DFT results

[r²SCAN] 1L tungsten diselenide with an amorphous In0.8Mg0.2O1.4 overlayer (remark: a learned potential made the glass; this method failed its lab check): density ρ of the insulating film = 6.201 g cm⁻³, insulator ε∞ = 4.276
[r²SCAN] 4H-SiC with an amorphous Sc2Sn2O7 overlayer (remark: a learned potential made the glass): density ρ of the insulating film = 4.872 g cm⁻³, insulator ε∞ = 3.879
[r²SCAN] 4H-SiC with an amorphous Ga0.9Ta0.1O1.6 overlayer (remark: a learned potential made the glass): density ρ of the insulating film = 5.437 g cm⁻³, insulator ε∞ = 3.499
[r²SCAN] silicon with an amorphous B0.6Hf0.4O1.46N0.16 overlayer (remark: a learned potential made the glass; this method failed its lab check): density ρ of the insulating film = 5.072 g cm⁻³, insulator ε∞ = 3.084